Simulation summary

WC in P-6m2, interstitial Ar, another low site, Ar takes a site of C and pushes that atom out, Ar next to 6 W and 8 C, host C displaced off the lattice sites, 0.17 Å from the nearest ideal C site / DFT (r2SCAN) / Bader charge on Ar: -0.38 e / Bader atomic volume of argon: 11.3 Å^3